B3LYP run on Sc2AlInO6 in R3 (remark: doubtful: it includes the strain energy of another functional's geometry) finished: energy of mixing ΔE_mix (reference states: ScInO3 and ScAlO3, both in space group R3c) = 22.90 meV/atom